We ran PBEsol on r2SCAN geometries on Si on Hf's site (2.9 Å into the monoclinic HfO2(001) from the electrode's outer plane; nearest its centre are Si at 0.0 Å, O at 1.6 Å and O at 1.6 Å) in a stack of monoclinic HfO2(001) between Ti3AlC(001) electrodes (remark: atoms' shifts narrowly missed their lab check; one small model of the interface; the stack's own moments are left out) and found that its initial-state Al 2p binding-energy shift caused by the defect (one atom 3.5 Å from the defect's centre) is -0.01 eV, its initial-state Hf 4f binding-energy shift caused by the defect (one atom 3.6 Å from the defect's centre) is 0.24 eV and its initial-state O 1s binding-energy shift caused by the defect (one atom 3.7 Å from the defect's centre) is 0.03 eV.

When a Ga dangling bond (backed by two As and one O) with Mg in place of the Ga (charge 0; at the interface; nearest its centre are Mg at 0.0 Å, O at 2.0 Å and O at 2.0 Å) in a stack of Al$_2$O$_3$/Ga-terminated GaAs(001) is calculated with PBEsol on HSE06 geometries (remark: atoms' shifts narrowly missed their lab check; one small model of the interface; includes a wider rearrangement of the stack; atoms move off their sites; the defect has rebonded away from its first site), the initial-state Al 2p binding-energy shift caused by the defect (one atom 3.3 Å from the defect's centre) is 0.46 eV, the initial-state As 3d binding-energy shift caused by the defect (one atom 3.5 Å from the defect's centre) is -0.38 eV, the initial-state Al 2p binding-energy shift caused by the defect (one atom 3.5 Å from the defect's centre) is 0.33 eV, the initial-state Ga 2p binding-energy shift caused by the defect (one atom 3.6 Å from the defect's centre) is -0.30 eV, the initial-state O 1s binding-energy shift caused by the defect (one atom 3.7 Å from the defect's centre) is 0.24 eV and the initial-state Ga 2p binding-energy shift caused by the defect (one atom 3.8 Å from the defect's centre) is -0.06 eV.

When an O vacancy with added F (charge +1; 0.3 Å into the amorphous Al2O3 from the interface; nearest its centre are F at 0.0 Å, Al at 1.8 Å and Zn at 2.1 Å) in a stack of a-Al$_2$O$_3$-coated a-InGaZn$_4$O$_7$ is calculated with PBEsol on HSE06 geometries (remark: atoms' shifts narrowly missed their lab check; one small model of the interface), the initial-state Al 2p binding-energy shift caused by the defect (one atom 1.8 Å from the defect's centre) is 0.36 eV, the initial-state Zn 2p binding-energy shift caused by the defect (one atom 2.1 Å from the defect's centre) is 0.39 eV, the initial-state Zn 2p binding-energy shift caused by the defect (one atom 2.2 Å from the defect's centre) is 0.23 eV, the initial-state O 1s binding-energy shift caused by the defect (one atom 2.5 Å from the defect's centre) is 0.40 eV, the initial-state O 1s binding-energy shift caused by the defect (one atom 2.8 Å from the defect's centre, the lower in value of 2 sorts there) is 0.17 eV and the initial-state O 1s binding-energy shift caused by the defect (one atom 2.8 Å from the defect's centre, the higher in value of 2 sorts there) is 0.30 eV.